First-principles data

With hybrid DFT (HSE06), we obtain for a ruthenium interstitial defect in alpha-Al2O3 (R-3c) (charge +3, spin 1/2, about C1 symmetry, nucleus: Al with 6 O at 1.85 to 1.92 Å and 1 Ru at 2.26 Å, part of the defect, 2.26 Å from the atom with the most spin) (remark: the isotropic part lacks core polarization) an isotropic ²⁷Al hyperfine coupling a of -7.53 MHz and an axial ²⁷Al hyperfine coupling b (A∥ = a + 2b) of 0.96 MHz.

Calculations on Ru on Al's site in wurtzite AlN (P63mc) (charge -2, spin 3/2, about C3v symmetry, nucleus: Al with 4 N at 1.88 to 1.89 Å, 5.23 Å from the atom with the most spin) with hybrid DFT (HSE06) (remark: the isotropic part lacks core polarization) yield an isotropic ²⁷Al hyperfine coupling a of 2.15 MHz and an axial ²⁷Al hyperfine coupling b (A∥ = a + 2b) of 0.26 MHz.